Computed values

Au3Pd2Y3 (P-62m) by the Boltzmann equation for a metal (on r2SCAN's electron-phonon coupling, with PBEsol's spin-orbit correction) → mean free path of electrons at 300 K in r2SCAN, with any correction for spin-orbit coupling 4.7 nm, phonon-limited resistivity at 300 K in r2SCAN, with any correction for spin-orbit coupling 41.95 μΩ cm, resistivity at 300 K of a square wire 8 nm wide in r2SCAN, with any correction for spin-orbit coupling 53.2 μΩ cm, Drude lifetime of the electrons at 300 K 8.4 fs, ratio of the highest to the lowest resistivity by direction in r2SCAN, with any correction for spin-orbit coupling 1.14, phonon-limited resistivity at 300 K along the best direction in r2SCAN, with any correction for spin-orbit coupling 40.25 μΩ cm
Sn4Li3Se8 (R-3m), element: Sn by r2SCAN+rVV10 → range of the isomer shifts of ¹¹⁹Sn's sites 1.28 mm/s, quadrupole splitting of ¹¹⁹Sn 0.08 mm/s
BeNaSb (P63/mmc) by r2SCAN+rVV10 → energy of formation -0.3 eV per atom
C15 Co2Hf by r2SCAN meta-GGA → density 12.03 g/cm³, energy above competing phases 22 meV/atom, cohesive energy 5.55 eV/atom, states at Fermi level 0.43 per eV per atom
ScCuCsS3 (Cmcm) by r2SCAN+rVV10 → shear modulus 23 GPa, Young's modulus 56 GPa
Ir3RuO8 (Immm) by r2SCAN meta-GGA → volume 11 Å³ per atom
Ga2Ca5Sb6 (Pbam) by HSE06 hybrid DFT → calculated band gap 0.4 eV [expt.: band gap = 0.43 eV (orthorhombic)]
SnCu2Se2S (Cmc21) by r2SCAN meta-GGA → net moment 0.0 μB per atom
KCsTe (P4/nmm) by HSE06+D3 → calculated least direct gap 2.96 eV, density 3.79 g/cm³, energy above competing phases 25 meV/atom
Al2SbP (I-42d), temperature: 300, mass of: P, mass: 121.8 by Boltzmann equation in r2SCAN, with P's mass set to 121.8 → mean lattice thermal conductivity at 300 K by the Boltzmann equation in r2SCAN, with one element's mass changed 63.99 W/(m K), lattice thermal conductivity in its best direction at 300 K by the Boltzmann equation in r2SCAN, with one element's mass changed 66.55 W/(m K), lattice thermal conductivity in its worst direction at 300 K by the Boltzmann equation in r2SCAN, with one element's mass changed 58.86 W/(m K), ratio of the best direction's lattice thermal conductivity to the worst's at 300 K by the Boltzmann equation in r2SCAN, with one element's mass changed 1.13, mean lattice thermal conductivity with one isotope of each element at 300 K by the Boltzmann equation in r2SCAN, with one element's mass changed 66.64 W/(m K), mean width of the phonons, as a share of their frequency, at 300 K by the Boltzmann equation in r2SCAN, with one element's mass changed 0.20 %
lead nickel vanadate (PbNi2V2O8) (I41cd) by r2SCAN+U, for one domain at 0 K → size of the longitudinal piezoelectric coefficient d along c 2.0 pC/N
B2 iron rhodium by r2SCAN+DMFT at 600 K with a fixed double counting → daylight transmittance of a metal's 10 nm film by DMFT 16 %, paramagnet's gap in DMFT's optics 0.0 eV, weight of the conductivity under 0.5 eV by DMFT, as a share of the bands' 52 %, absorption coefficient at 5000 nm by DMFT 35.8 per μm, reflectance at 5000 nm by DMFT 87 %, solar absorptance of a flat surface by DMFT 27 %